Calculated properties

Calculations on Se replacing N at an edge-type threading dislocation with an a-type Burgers vector in gallium nitride [P6$_3$mc] (Burgers vector 1/3⟨11-20⟩, line along [0001], glide plane (1-100), core structure: 5/7 ring, one defect per 10.4 Å of line) with r2SCAN yield a shortest bond length of Se at the dislocation core in the +1 charge state of 2.39 angstrom, a Löwdin charge on Se at the dislocation core in charge state +1 of -0.02 e, a distance from the dislocation core center to the most stable site, q = +1 of 3.5 angstrom and a ΔV/V (Voronoi) of its most favorable site in the clean core (q = +1) of 18.4 %.